Computed values

At the r2SCAN meta-GGA level, Ga on Nb's site in amorphous NbN (mean over sites) (remark: not checked against measurements; a learned potential made the glass; some hops end in hardly any well; some hops differ from the host atom's; only 2 sites gave a value; sites were chosen for an easy hop of the host's atom) shows a vacancy-mechanism activation energy referenced to Nb self-diffusion, ΔE$_m$ − E$_b$ with E$_b$ positive for attraction of -1.17 eV.